PdAu2Bi (space group F-43m, cubic) by DFT (r2SCAN) -> ħω_p (intraband, unscreened) 5.95 eV, lowest bulk plasmon energy 11.00 eV, plasmonic quality factor −ε1/ε2 at 633 nm 0.01, solar absorptance αs (opaque) 36 %, daylight transmittance of a 10 nm film 16 %, interband ε2 averaged over 800–2500 nm 30
TlInBi (space group P-6m2) by r2SCAN+rVV10 -> ħω_p (intraband, unscreened) 6.72 eV, minimum Drude plasma frequency over polarization directions 6.53 eV, lowest bulk plasmon energy 11.09 eV, plasmonic quality factor −ε1/ε2 at 633 nm 0.54, solar absorptance αs (opaque) 25 %, daylight transmittance of a 10 nm film 17 %
La12Ni6Ag (space group Im-3, cubic) by DFT (r2SCAN) -> ħω_p (intraband, unscreened) 2.12 eV, lowest bulk plasmon energy 10.64 eV, plasmonic quality factor −ε1/ε2 at 633 nm 0.47, solar absorptance αs (opaque) 36 %, daylight transmittance of a 10 nm film 27 %, interband ε2 averaged over 800–2500 nm 51
Fe2IrPt (space group P4/mmm, tetragonal) by DFT (r2SCAN) -> ħω_p (intraband, unscreened) 4.48 eV, minimum Drude plasma frequency over polarization directions 3.58 eV, lowest bulk plasmon energy 20.02 eV, solar absorptance αs (opaque) 36 %, daylight transmittance of a 10 nm film 8 %, width of the hyperbolic region 0.00 eV
Sc2Nb (space group C2/m, monoclinic) by DFT (r2SCAN) -> ħω_p (intraband, unscreened) 2.43 eV, minimum Drude plasma frequency over polarization directions 1.95 eV, lowest bulk plasmon energy 14.76 eV, plasmonic quality factor −ε1/ε2 at 633 nm 0.03, solar absorptance αs (opaque) 40 %, daylight transmittance of a 10 nm film 17 %
Sc3PdGa3Ge2 (space group P-62m, hexagonal) by DFT (r2SCAN) -> ħω_p (intraband, unscreened) 3.16 eV, minimum Drude plasma frequency over polarization directions 2.67 eV, lowest bulk plasmon energy 15.34 eV, solar absorptance αs (opaque) 47 %, daylight transmittance of a 10 nm film 19 %, width of the hyperbolic region 0.00 eV
HfRh2Si2 (space group I4/mmm, tetragonal) by DFT (r2SCAN) -> ħω_p (intraband, unscreened) 5.35 eV, minimum Drude plasma frequency over polarization directions 4.46 eV, lowest bulk plasmon energy 18.18 eV, plasmonic quality factor −ε1/ε2 at 633 nm 0.13, solar absorptance αs (opaque) 42 %, daylight transmittance of a 10 nm film 27 %
Ba2IrPtZn6 (space group Fm-3m, cubic) by DFT (r2SCAN) -> ħω_p (intraband, unscreened) 3.71 eV, lowest bulk plasmon energy 10.65 eV, solar absorptance αs (opaque) 62 %, daylight transmittance of a 10 nm film 41 %, interband ε2 averaged over 800–2500 nm 5.5
Ca2Ir4CuGe3 (space group P-4m2, tetragonal) by DFT (r2SCAN) -> ħω_p (intraband, unscreened) 3.23 eV, minimum Drude plasma frequency over polarization directions 2.34 eV, lowest bulk plasmon energy 15.70 eV, plasmonic quality factor −ε1/ε2 at 633 nm 0.06, solar absorptance αs (opaque) 43 %, daylight transmittance of a 10 nm film 23 %
PtCu5Au2 (space group I4/mmm, tetragonal) by DFT (r2SCAN) -> ħω_p (intraband, unscreened) 6.90 eV, minimum Drude plasma frequency over polarization directions 6.64 eV, plasmonic quality factor −ε1/ε2 at 633 nm 0.77, solar absorptance αs (opaque) 29 %, daylight transmittance of a 10 nm film 31 %, width of the hyperbolic region 0.00 eV
KThPt2Sb2 (space group P-3m1) by r2SCAN+rVV10 -> ħω_p (intraband, unscreened) 3.21 eV, minimum Drude plasma frequency over polarization directions 0.46 eV, lowest bulk plasmon energy 12.57 eV, plasmonic quality factor −ε1/ε2 at 633 nm 0.16, solar absorptance αs (opaque) 56 %, daylight transmittance of a 10 nm film 53 %
HfPtCuGa (space group F-43m, cubic) by DFT (r2SCAN) -> ħω_p (intraband, unscreened) 3.31 eV, lowest bulk plasmon energy 14.40 eV, onset of interband transitions 0.94 eV, plasmonic quality factor −ε1/ε2 at 633 nm 0.26, solar absorptance αs (opaque) 47 %, daylight transmittance of a 10 nm film 26 %
Ni9Ge4B2 (space group I-42m, tetragonal) by DFT (r2SCAN) -> ħω_p (intraband, unscreened) 3.03 eV, minimum Drude plasma frequency over polarization directions 2.41 eV, lowest bulk plasmon energy 20.13 eV, plasmonic quality factor −ε1/ε2 at 633 nm 0.13, solar absorptance αs (opaque) 44 %, daylight transmittance of a 10 nm film 26 %
La3Pd3Ge8 (space group C2/m) by DFT (r2SCAN) -> ħω_p (intraband, unscreened) 3.16 eV, minimum Drude plasma frequency over polarization directions 2.52 eV, lowest bulk plasmon energy 14.49 eV, plasmonic quality factor −ε1/ε2 at 633 nm 0.03, solar absorptance αs (opaque) 42 %, daylight transmittance of a 10 nm film 22 %
Ca2Pt3Ge2 (space group C2/m, monoclinic) by DFT (r2SCAN) -> ħω_p (intraband, unscreened) 3.69 eV, minimum Drude plasma frequency over polarization directions 2.11 eV, lowest bulk plasmon energy 14.15 eV, plasmonic quality factor −ε1/ε2 at 633 nm 0.32, solar absorptance αs (opaque) 44 %, daylight transmittance of a 10 nm film 39 %
BaCaLa2Ir (space group P4/mmm, tetragonal) by DFT (r2SCAN) -> ħω_p (intraband, unscreened) 2.62 eV, lowest bulk plasmon energy 9.60 eV, plasmonic quality factor −ε1/ε2 at 633 nm 0.06, solar absorptance αs (opaque) 46 %, daylight transmittance of a 10 nm film 30 %, width of the hyperbolic region 0.00 eV
Mg2IrAu (space group P4/mmm, tetragonal) by DFT (r2SCAN) -> ħω_p (intraband, unscreened) 5.92 eV, minimum Drude plasma frequency over polarization directions 3.44 eV, lowest bulk plasmon energy 14.52 eV, plasmonic quality factor −ε1/ε2 at 633 nm 0.31, solar absorptance αs (opaque) 32 %, daylight transmittance of a 10 nm film 25 %
AgTe2Se (space group I4/mmm) by r2SCAN+rVV10 -> ħω_p (intraband, unscreened) 6.98 eV, minimum Drude plasma frequency over polarization directions 6.41 eV, lowest bulk plasmon energy 3.09 eV, width of the transparency window above the plasmon 0.00 eV, plasmonic quality factor −ε1/ε2 at 633 nm 3.5, solar absorptance αs (opaque) 16 %
Zr6PtGa (space group Pm-3, cubic) by DFT (r2SCAN) -> ħω_p (intraband, unscreened) 3.38 eV, lowest bulk plasmon energy 16.40 eV, plasmonic quality factor −ε1/ε2 at 633 nm 0.56, solar absorptance αs (opaque) 34 %, daylight transmittance of a 10 nm film 19 %, interband ε2 averaged over 800–2500 nm 51
RhInSn (space group I4/mmm, tetragonal) by DFT (r2SCAN) -> ħω_p (intraband, unscreened) 5.20 eV, minimum Drude plasma frequency over polarization directions 4.15 eV, lowest bulk plasmon energy 13.11 eV, solar absorptance αs (opaque) 44 %, daylight transmittance of a 10 nm film 31 %, width of the hyperbolic region 0.00 eV
Pu5Ru3 (space group I4/mcm, tetragonal) by DFT (r2SCAN) -> ħω_p (intraband, unscreened) 1.97 eV, lowest bulk plasmon energy 12.97 eV, plasmonic quality factor −ε1/ε2 at 633 nm 0.08, solar absorptance αs (opaque) 37 %, daylight transmittance of a 10 nm film 16 %, width of the hyperbolic region 0.00 eV
Sc6InGa5 (space group Immm, orthorhombic) by DFT (r2SCAN) -> ħω_p (intraband, unscreened) 3.48 eV, minimum Drude plasma frequency over polarization directions 3.25 eV, lowest bulk plasmon energy 14.03 eV, plasmonic quality factor −ε1/ε2 at 633 nm 0.05, solar absorptance αs (opaque) 42 %, daylight transmittance of a 10 nm film 19 %
ScZn2 (space group P63/mmc, hexagonal) by DFT (r2SCAN) -> ħω_p (intraband, unscreened) 3.30 eV, minimum Drude plasma frequency over polarization directions 2.82 eV, lowest bulk plasmon energy 13.96 eV, plasmonic quality factor −ε1/ε2 at 633 nm 0.42, solar absorptance αs (opaque) 38 %, daylight transmittance of a 10 nm film 33 %
Sc2ZrRu3 (space group P-3m1, trigonal) by DFT (r2SCAN) -> ħω_p (intraband, unscreened) 6.36 eV, minimum Drude plasma frequency over polarization directions 6.22 eV, lowest bulk plasmon energy 11.58 eV, solar absorptance αs (opaque) 43 %, daylight transmittance of a 10 nm film 25 %, width of the hyperbolic region 0.00 eV
ordered Y2BiSb0.5As0.5 (space group P2/m, monoclinic) by r2SCAN+rVV10 -> ħω_p (intraband, unscreened) 2.09 eV, minimum Drude plasma frequency over polarization directions 1.99 eV, lowest bulk plasmon energy 15.27 eV, solar absorptance αs (opaque) 60 %, daylight transmittance of a 10 nm film 38 %, width of the hyperbolic region 0.00 eV
Y3AuIn2 (space group P4/mmm) by DFT (r2SCAN) -> ħω_p (intraband, unscreened) 3.89 eV, minimum Drude plasma frequency over polarization directions 3.84 eV, lowest bulk plasmon energy 12.11 eV, plasmonic quality factor −ε1/ε2 at 633 nm 0.09, solar absorptance αs (opaque) 43 %, daylight transmittance of a 10 nm film 23 %
Zr3NiPd2Zn3 (space group P-62m, hexagonal) by DFT (r2SCAN) -> ħω_p (intraband, unscreened) 3.48 eV, minimum Drude plasma frequency over polarization directions 2.88 eV, lowest bulk plasmon energy 14.19 eV, plasmonic quality factor −ε1/ε2 at 633 nm 0.09, solar absorptance αs (opaque) 40 %, daylight transmittance of a 10 nm film 20 %
NbNiB2 (space group Pnma, orthorhombic) by DFT (r2SCAN) -> ħω_p (intraband, unscreened) 2.99 eV, minimum Drude plasma frequency over polarization directions 1.99 eV, lowest bulk plasmon energy 22.99 eV, solar absorptance αs (opaque) 44 %, daylight transmittance of a 10 nm film 23 %, width of the hyperbolic region 0.00 eV
Mg6Ni5 (space group Immm, orthorhombic) by DFT (r2SCAN) -> ħω_p (intraband, unscreened) 4.34 eV, minimum Drude plasma frequency over polarization directions 3.44 eV, lowest bulk plasmon energy 14.09 eV, plasmonic quality factor −ε1/ε2 at 633 nm 0.76, solar absorptance αs (opaque) 35 %, daylight transmittance of a 10 nm film 40 %
Bi2HgNpO8 (space group Cmmm, orthorhombic) by DFT (r2SCAN) -> ħω_p (intraband, unscreened) 1.97 eV, minimum Drude plasma frequency over polarization directions 1.74 eV, lowest bulk plasmon energy 10.24 eV, solar absorptance αs (opaque) 76 %, daylight transmittance of a 10 nm film 73 %, width of the hyperbolic region 0.00 eV
ScGe (scandium monogermanide) (space group Pnma, orthorhombic) by DFT (r2SCAN) -> ħω_p (intraband, unscreened) 3.73 eV, minimum Drude plasma frequency over polarization directions 2.10 eV, lowest bulk plasmon energy 16.21 eV, solar absorptance αs (opaque) 50 %, daylight transmittance of a 10 nm film 28 %, width of the hyperbolic region 0.24 eV
Mg2Ir2Si (space group C2/c) by DFT (r2SCAN) -> ħω_p (intraband, unscreened) 2.14 eV, minimum Drude plasma frequency over polarization directions 1.74 eV, lowest bulk plasmon energy 18.89 eV, solar absorptance αs (opaque) 48 %, daylight transmittance of a 10 nm film 31 %, width of the hyperbolic region 0.00 eV